[HSE06-D3(BJ)//r²SCAN+rVV10 with a ωB97M-V cluster correction] Si(100)-(2×1), with one H on each dimer atom, etch step (*Si)2Si(OH)2 + H2O(g) + H2O(g) → (*Si)Si(OH)3 + *SiH + H2O(g) (H2O breaking the Si-Si back bond, with a second H2O as the proton's relay; once the site has reacted with 1 H2O), 1.18 nm² cell (remark: not checked against measurements): co-adsorption energy of both molecules before reaction (negative if bound) = -0.97 eV, energy of the separated products relative to the separated reactants = -0.96 eV, final-state energy before desorption, relative to the separated reactants = -1.21 eV, E_des of the gaseous product = 0.25 eV
[r²SCAN+rVV10] amorphous SiO2 with 4.1 OH per nm², etch step (*O)3SiF + H2O(g) + H2O(g) → (*O)2SiF(OH) + *OH + H2O(g) (H2O breaking the Si-O back bond, with a second H2O as the proton's relay), at the Si that starts bonded to F at 1.58, O at 1.60, O at 1.61 and O at 1.63 Å, whose 1.61 Å bond breaks, 1.45 nm² cell (remark: not checked against measurements; one patch of a glass that a learned potential made; one site of one small amorphous model; the reference surface relaxed to a lower form; the surface is metastable, as it has a lower form): co-adsorption energy of the two reactant molecules (negative if bound) = -1.27 eV
[RPBE//r²SCAN+rVV10] β-Si3N4(0001) with NH2 and NH coverages of 6.0 and 6.0 nm⁻², etch step (*N)2(*NH)HfF + HF(g) + H2O(g) → (*N)2HfF2···*NH2 + H2O(g) (HF adding across the Hf-N back bond (to *NH), with H2O as the proton's relay; Hf in place of the reacting Si atom; the site also has a dative bond to *NH), 1.50 nm² supercell (remark: not checked against measurements): co-adsorption energy of the two reactant molecules (negative if bound) = -0.26 eV, E_rxn (non-interacting products minus non-interacting reactants) = -1.02 eV, adsorbed product complex energy with respect to the isolated reactants = -0.77 eV, desorption energy of the gas-phase product = -0.25 eV